Simulation summary

[r2SCAN] Y2ZnAl3 (Fmmm, no. 69): total magnetic moment per atom = 0.00 μB/atom
[HSE06] Sc5AsSe4 (Immm): calculated bandgap energy = 0.00 eV
[r2SCAN] CaLuYO4 (Pnma, no. 62): ΔHf = -3.65 eV per atom
[r2SCAN+rVV10] CsGa3Th3Te3(0001) surface (P-31m, no. 162): work function φ = 0.99 eV